Simulation summary

HSE gives ScGaAl2O6 (Pna21, orthorhombic) a theoretical least direct gap of 6.02 eV and a theoretical band gap with spin-orbit coupling of 6.02 eV.

an optimally tuned hybrid (PBE-based, with a spin-orbit correction) gives Mg2As2O7 (C2/c) a theoretical excess of the least direct gap over the band gap, by the optimally tuned hybrid of 0.00 eV.

r²SCAN gives ZrAl2 (Fd-3m, cubic) a theoretical band gap of 0.00 eV. When ZrAl2 (P63/mmc) is measured, the band gap is 0 eV (a metal, no gap).

r²SCAN predicts that Zr2SnC MAX phase has a bulk modulus of 137 GPa.

r²SCAN predicts that Ni20Zn3B6 (Fm-3m) has a formation energy of -0.27 eV/atom.

HSE predicts that aragonite CaCO3 (Pnma, orthorhombic) has a theoretical band gap of 6.22 eV.

HSE predicts that ordered In0.5Ga0.5Te (Pbca, orthorhombic) has a theoretical band gap of 1.06 eV.

r²SCAN predicts that the (331) Heusler Ni2TiIn surface (NM calculation) has a surface energy of 1.84 J/m2.

r2SCAN+D4 gives the (11-20) WOS surface (R3m, rhombohedral) a surface energy of 1.98 J/m2.

r²SCAN gives the (110) NbIn4 surface (Im-3m, cubic) (remark: on (110), with the saddle 0.08 eV below the gas) a barrier to splitting gaseous H2O in r2SCAN of 0.00 eV.

r²SCAN gives Ca2Au2O7 (Fd-3m, cubic) a volume of 12.4 Å³/atom.

r2SCAN+rVV10 gives NaCl-type AmTe a formation energy of -1.71 eV/atom.

r²SCAN gives LaMo6Te8 (R-3, rhombohedral) a shear modulus of 25 GPa and a Young's modulus of 66 GPa.

HSE gives Ag2CuTaS4 (P-42m, tetragonal) a volume of 26.4 Å³/atom.

r²SCAN gives In2Zr6N3S6 (R-3, rhombohedral) a volume of 20.1 Å³/atom.

r²SCAN gives Zr2N (P4/mmm, tetragonal) a density of 6.80 g/cm³, an energy above competing phases of 85 meV/atom, a cohesive energy of 6.69 eV/atom and a states at Fermi level of 0.49 per eV per atom.

r²SCAN gives Hf2IrHg (P4/nmm) (remark: the magnetic order is undecided) a magnetic moment of 0.00 μB/atom.

r2SCAN+rVV10 predicts that Ta9S2 (I4/mmm, tetragonal) has a density of 14.67 g/cm³, a cohesive energy of 7.77 eV/atom and a states at Fermi level of 0.657 per eV per atom.

r²SCAN predicts that TiVRu2 (Fm-3m, cubic) has a density of 9.00 g/cm³, an energy above competing phases of 38 meV/atom, a cohesive energy of 6.03 eV/atom and a states at Fermi level of 0.72 per eV per atom.

the study of adsorption in HSE06 (starting from r2SCAN's structures) predicts that the (010) CsNb3O8 surface (Cmcm, orthorhombic) has an adsorption energy of OH by HSE06 of 2.50 eV.

r2SCAN+rVV10 gives LiLaC (P4/mmm, tetragonal) a volume of 20.1 Å³/atom.

r2SCAN+rVV10 gives MnIn14GeTe8Se16 (P1) a density of 5.03 g/cm³, an energy above competing phases of 33 meV/atom and a cohesive energy of 3.24 eV/atom.

r²SCAN gives Co16Si15P (R3, rhombohedral) a volume of 10.5 Å³/atom.

r²SCAN predicts that Cd2Ti4N3 (P-6m2, hexagonal) has a magnetic moment of 0.00 μB/atom.

r²SCAN gives MgBe8C3N2 (P-3m1) a magnetic moment of 0.00 μB/atom.

the study of a defect (r2SCAN, against HSE06's band edges) predicts that a Ni_Cu center in CuZn2AlS4 (Pmn21, orthorhombic) has a defect's formation energy in mid-gap, under the growth that favours it of 0.50 eV.

HSE gives Li15Mg3N7 (P3m1, trigonal) a theoretical least direct gap of 0.16 eV.

r²SCAN predicts that Ti4AlSb2 (I4/mcm) has a density of 5.62 g/cm³, an energy above competing phases of 53 meV/atom, a cohesive energy of 4.42 eV/atom and a states at Fermi level of 0.59 per eV per atom.

r²SCAN gives LaNi2Ge2 (I4/mmm, tetragonal) a bulk modulus of 113 GPa.

HSE gives Lu2WO6 (P42/mnm, tetragonal) a theoretical least direct gap of 4.15 eV.

r²SCAN gives the (100) B23C18N23 surface (Cm, monoclinic) a surface energy of 0.05 J/m2.

r2SCAN+rVV10 predicts that InGaSe3 (R3m) has a shear modulus of 19 GPa and a Young's modulus of 49 GPa.